Computed values

- Sn(NMe2)4 adsorbed on fluorinated β-Ga2O3(010), with 2.9 terminal F and 8.7 bridging F per nm², coverage 0.73 per nm², intact: RPBE-D3//r2SCAN+rVV10 (remark: not checked against measurements; the surface is metastable, as it has a lower form) adsorption energy (negative if bound) -3.00 eV
- diniobium nitride (Nb2N) (No. 162), H bound to the Nb vacancy, H with 3 Nb and 1 N neighbors, including Nb vacancy formation, chemical potentials from gaseous H2 for H and the pure element for Nb: DFT (r2SCAN) (remark: not checked against measurements) E_sol (no ZPE) 2.44 eV, ZPE-corrected solution energy 2.50 eV
- IGZO (InGaZnO4) (No. 10), Li atom occupying a Zn lattice site adjacent to a Zn-on-Ga antisite (LiZn–ZnGa), ordered cation distribution, stable (not metastable) configuration for each charge state: hybrid DFT (HSE06) (remark: the supercell may bias an open shell's anisotropy; not checked against measurements) ε(0/-1) − E_VBM at ΔV/V = -1.5% (hydrostatic) 0.626 eV, ε(0/-1) − E_VBM at ΔV/V = +1.5% (hydrostatic) 0.772 eV, Fermi level above EV at which the stable charge state changes between 0 and -1, at -1% strain under uniaxial stress along [100] 0.636 eV, Fermi level above EV at which the stable charge state changes between 0 and -1, at +1% strain under uniaxial stress along [100] 0.758 eV
- Al0.67Sc0.33N (wurtzite), Mg content 8.33% and Si content 8.33% of cation sites, zero external stress, random alloy modelled by one Al24Sc16Si4Mg4N48 SQS: DFT (PBEsol) ε⊥^S (static, E ⊥ c) 10.18, static dielectric tensor component ε33 at fixed strain 14.51
- amorphous Ga-Zn oxide (Ga:Zn = 5:1), H that isn't a hydroxyl's at an O vacancy holding one H (charge 0; with one electron trapped on metals): DFT (r2SCAN) (remark: not checked against measurements; a learned potential made the glass; such forms are almost never the stable ones; some sites may ionize in a larger cell; some sites aren't minima in HSE06) isotropic ¹H hyperfine coupling (mean over the 3 sites where it's bonded to 1 Ga and 1 Zn) 99 MHz
- amorphous SiO2 surface bearing 4.1 OH groups per nm², reaction O-[C3H9Si]* + Ru(EtCp)2 → O-Ru(EtCp)* + [C3H9Si]EtCp (Ru(EtCp)2 = bis(ethylcyclopentadienyl)ruthenium) at a full inhibitor layer of hexamethyldisilazane (bound by SiMe3(NHSiMe3) + H* → SiC3H9* + SiC3H11N; 2.8 per nm²), 1.45 nm² surface unit cell, gas-phase pressure of 10 Pa: transition-state theory on optB88-vdW//r2SCAN+rVV10 (remark: not checked against measurements; from a constrained structure, not a true saddle; one patch of a glass that a learned potential made; the final products' energy is unknown; the slab has a lower form; with estimated vibrations) log10(net TOF / s⁻¹) at 150 °C, without competing reactions -44.0, log10(net TOF / s⁻¹) at 250 °C, without competing reactions -36.3, log10(net TOF / s⁻¹) at 350 °C, without competing reactions -30.9
- tantalum atom replacing molybdenum next to a missing sulfur atom in a free-standing 2H-MoS2 monolayer: rev-vdW-DF2 (remark: such values missed their lab check) (+/0) CTL above the VBM -0.29 eV, (+/0) CTL below the CBM 2.02 eV, vacuum-referenced (+1/0) charge transition level -6.45 eV, (0/−) CTL above the VBM 0.54 eV, (0/−) CTL below the CBM 1.18 eV, vacuum-referenced (0/-1) charge transition level -5.62 eV
- RuCl(CO)3_ads → Ru(CO)3_ads + Cl_ads on aluminum-terminated RuAl(100): r2SCAN+rVV10//rev-vdW-DF2 (remark: this method puts whole depositions too far uphill) reaction energy E_rxn, non-interacting separate adsorbates -1.23 eV
- gaseous SbBr2(NH2)⁺, doublet, cation of: amidodibromoantimony: ωB97X-D3(BJ) ZPE correction 0.739 eV, lowest harmonic wavenumber ν̃_min 76 cm-1, highest harmonic frequency ω_max 3614 cm-1
- monoclinic HfO2 (P21/c), Mo on Hf's site, net spin 2 μB at charge 0 and 3 μB at charge -1: HISS (remark: such barriers missed their lab check, and real ones can be far lower) classical barrier for electron capture at charge state 0 (configuration-coordinate diagram) 0.07 eV, electron capture barrier from Marcus theory (initial charge state 0) 0.09 eV
- Al adatom on substrate-free graphene with a V2 (divacancy) defect, at the saddle point for penetration through the sheet: r2SCAN+rVV10 absolute out-of-plane displacement from the sheet mid-plane 1.66 Å, q_Bader(Al) 1.17 e, local magnetic moment on the Al atom from Hirshfeld partitioning 0.37 μ_B, total magnetic moment 1 μ_B, minimum Al–C separation 2.17 Å, E_def(sheet) 0.89 eV
- lone Ru adatom on an Bi-doped Ru(0001) surface (1/4 of top-layer sites substituted): transition-state theory on RPBE with PBEsol's prefactor (remark: not checked against measurements; the clean slab's structure differs between functionals; the added element's arrangement is assumed; the prefactor is assumed, and may be tenfold off) atomic exchange rate per path, adatom with surface atom, at 25 °C 18 s⁻¹, atomic exchange rate per path, adatom with surface atom, at 100 °C 3300 s⁻¹, atomic exchange rate per path, adatom with surface atom, at 250 °C 1.3e+06 s⁻¹, atomic exchange rate per path, adatom with surface atom, at 400 °C 3.4e+07 s⁻¹
- otherwise hydrogen-terminated Si(001) 2x1 surface, reaction SiH2Cl2(g) → SiH2Cl* + Cl* (dissociative adsorption; SiH2Cl goes to the Sn atom and Cl to the Si atom) at the two atoms of one dimer (bare Si and bare Sn), 2.36 nm² slab cell: r2SCAN+rVV10 r(Si-Sn), bond formed, in the product geometry 2.57 Å, r(Cl-Si), bond formed, in the product geometry 2.08 Å
- ZrO2 in non-crystalline form, reaction Zr-O + NH3 → Zr-NH2 + H-O of one molecule with one Zr-O bond, bond selected as typical, Zr–O distance 2.05 Å, first shell of 7 O for the attacked Zr and 3 Zr for the leaving O, Zr–O–Zr angles involving the bond 98°, 140°: PBE0-D3(BJ) on r2SCAN+rVV10 geometries (remark: barely checked against measurements; a learned potential made the glass; other bonds change too; probably about 0.2 eV too low, to judge by coupled cluster on molecules; the search is unsure in glasses with a metal; includes the molecule's move from another atom, where it may react more easily; the attacked bond doesn't fully break) Ea (from the molecule's lowest state next to the bond) 1.46 eV
- cubic lanthanum dihydride, crystal structure from r2SCAN: HSE06 + Boltzmann transport with a constant mean free path (remark: the same calculation in r2SCAN missed its lab check) apparent carrier conc. n_Hall at 295 K (from magnitude of avg. RH) 79.7 ×10²² cm⁻³, Hall mobility per nm of mean free path at 295 K 0.0447 cm²/Vs
- Σ29 (520)[001] symmetric tilt grain boundary in CsCl-type NiAl: RPBE (remark: not checked against measurements) σGB (grain boundary energy) 1.102 J/m²
- GeSi3 (P-4m2), Fe on Ge's site, an ordered alloy: DFT (r2SCAN) shortest Fe–Si bond length, q = 0 2.24 Å, off-center distance of the Fe dopant, charge state 0 0.05 Å, shortest Fe–Si bond length, q = -1 2.24 Å, off-center distance of the Fe dopant, charge state -1 0.04 Å
- hydroxylated rutile SnO2(110), with 4.7 terminal OH and 4.7 bridging OH per nm², after adsorbing 0.8 HCl per nm², reaction HCl(g) → HCl(surface, split or whole), lateral cell area of 1.29 nm²: r2SCAN+rVV10 (remark: not checked against measurements; sensitive to the slab's thickness) average reaction energy from zero to this coverage -1.06 eV
- fluorinated bixbyite In2O3(111) (3.4 bridging F/nm²) after adsorption of 3.4 HF/nm², lateral cell area of 1.78 nm²: r2SCAN+rVV10 (remark: a rebuilt layer, which a real surface needn't reach) mean net atomic charge (Bader) before modification, surface O that gains 1 added H neighbours -1.25 e, q_O from Bader analysis, averaged over surface O with 1 bonded added H, after modification -1.25 e, mean interatomic distance, prior to modification, along the O–In back bonds that stay intact, for surface O binding 1 added H 2.148 Å, mean O–In back-bond length after modification, intact back bonds of surface O bonded to 1 added H 2.224 Å
- otherwise hydrogen-terminated Si(001) 2x1 surface, reaction Si2H6(g) → SiH3* + SiH3* (dissociative adsorption; SiH3 goes to the Si atom and SiH3 to the C atom) at the two atoms of one dimer (bare Si and bare C), 2.36 nm² slab cell: transition-state theory on r2SCAN+rVV10 (remark: this method missed its lab check on barriers) log10 k (s⁻¹) for barrier crossing from the adsorbed state, 800 °C 9.7, log10 k (s⁻¹) for barrier crossing from the adsorbed state, 1000 °C 10.0
- amorphous SiO2 between Pt(111) electrodes, mean line of the regular O atoms 3 to 5.5 Å from the metal in the amorphous SiO2 in a stack: PBEsol ΔSCF on r2SCAN geometries (remark: one small model of the interface; the stack has a lower, rebuilt form; the oxide's binding energies are probably too high) O 1s XPS peak position in binding energy (EF = 0, calibrated to one measured peak) 532.08 eV
- amorphous In-Ga-Zn oxide (In:Ga:Zn = 3:1:1), In atom (bonded to 6 O; 2.91 Å from the defect) at interstitial H (charge +1; as a hydroxyl; nearest metals In at 2.5 Å, Ga at 2.6 Å, In at 2.7 Å, In at 2.7 Å and In at 2.8 Å): DFT (r2SCAN) (remark: not checked against measurements; a learned potential made the glass; without the cell's charged background, about 0.2 eV higher per unit of positive charge; with the core hole its sign may differ) initial-state In 1s core-level shift (CLS) from the mean In binding energy in the defect-free film 0.04 eV, In 1s BE shift (initial state only, same atom, defective minus pristine) 0.17 eV
- bare Mo(110), MoCl5 adsorbed on a full inhibitor layer of pinacolborane (bound by HBpin → BC6H12O2* + ½ H2; 2.6 per nm²), less one molecule per cell,, 1.54 nm² cell: transition-state theory on r2SCAN+rVV10 (remark: not checked against measurements; with estimated vibrations) Arrhenius activation energy for molecular desorption (400 °C) 6.73 eV, log10 of the frequency factor for molecular desorption in s⁻¹ at 400 °C 18.1, log10 of the first-order rate constant for molecular desorption in s⁻¹ at 250 °C -46.9, log10 of the first-order rate constant for molecular desorption in s⁻¹ at 400 °C -32.4, log10 of the first-order rate constant for molecular desorption in s⁻¹ at 550 °C -23.2
- c-silicon, substitutional Al impurity (AlSi), defect charge of -1: DFT (PBEsol) distance between Al and its 4 nearest Si neighbours 2.41 Å, Al–Si stretching force constant for the 4 nearest Si neighbors 7.5 eV/Å²
- N(Si)2(Ga) dangling-bond defect near the interfaces of Si3N4 with the polar faces of GaN, 1.1 Å into the amorphous Si3N4 from interface 1, the Ga face, (0001), of GaN against Si3N4, total charge 0, reaction: N• + H2 → N-H + H: HSE06 + transition-state theory with a kT/h prefactor (remark: one path at one site in one model; the released atom ends up bonded, not free; an end point may not be fully relaxed; more than one step, with one saddle converged; not checked against measurements) log10 kf (kf in s⁻¹, ZPE-corrected) at 125 °C 10.7, log10 kf (kf in s⁻¹, ZPE-corrected) at 400 °C 11.8
- the gas-phase dissociative electron attachment e⁻ + SnMe3(OAc) → SnMe2(OAc)⁻ (rearranged) + CH3: PBE0-D3(BJ)//ωB97X-D3(BJ) (remark: not checked against measurements) reaction threshold energy from thermochemistry at 0 K 0.77 eV
- CH3CH2NHCH3 adsorbed on Ni/Si-terminated NiSi(111): rev-vdW-DF2 (remark: this method missed its lab check) adsorption energy E_ads (negative = bound) -1.58 eV, formation energy relative to CH4(g), NH3(g) and H2(g) 0.86 eV
- copper (Cu) (No. 225), W diffusing by the vacancy mechanism, on the Cu sublattice, in a pair with one Cu vacancy: RPBE on r2SCAN geometries (remark: the same calculation in r2SCAN missed its lab check on differences between solutes) activation energy of diffusion with equilibrium vacancies 2.05 eV, activation energy of diffusion at a fixed vacancy concentration 1.09 eV
- cubic zinc telluride, Sn atom occupying a Te lattice site (SnTe): r2SCAN+rVV10 with HSE06 band edges (remark: spin-orbit coupling matters here, and is left out) (+/0) CTL above the VBM 0.38 eV, (+/0) CTL below the CBM 1.94 eV, (0/−) CTL above the VBM 0.96 eV, (0/−) CTL below the CBM 1.37 eV, (−/2−) CTL above the VBM 1.51 eV, (−/2−) CTL below the CBM 0.81 eV
- an isolated pair of neutral C and O atoms, lowest electronic state found, relative to the separate atoms: scalar-relativistic r2SCAN (remark: not checked against measurements) pair interaction energy at an interatomic distance of 0.6 Å 63.05 eV, pair interaction energy at an interatomic distance of 0.7 Å 24.06 eV, pair interaction energy at an interatomic distance of 0.8 Å 4.114 eV, pair interaction energy at an interatomic distance of 0.9 Å -5.574 eV, pair interaction energy at an interatomic distance of 1 Å -9.766 eV
- gaseous SiCl(NH2)3⁻, doublet, in loosely held pieces, anion of: triaminochlorosilane: ωB97X-D3(BJ) (remark: the ion is at best metastable) net Hirshfeld charge on the Si atom 0.26 e, net Hirshfeld charge on the Cl atom -0.73 e, Hirshfeld ρs(Si) 0.67, Hirshfeld ρs(Cl) 0.00
- gas-phase TS connecting the reactants MoCl5 and Si(OCH3)(OSiH3)3 with the products Mo(CH3O)Cl4 and SiCl(OSiH3)3, doublet path; second reactant: a molecular model of a methoxy group; surface modeled: silica: ωB97X-D3(BJ) distance between the Mo and Cl atoms of the bond being broken 2.48 Å, Mayer bond order of the scissile molybdenum–chlorine bond 0.61, distance between the Si and O atoms of the bond being broken 1.88 Å, Mayer bond order of the scissile silicon–oxygen bond 0.59, interatomic distance R(Mo-O) of the incipient bond 1.98 Å, forming-bond Mo-O Mayer BO 0.56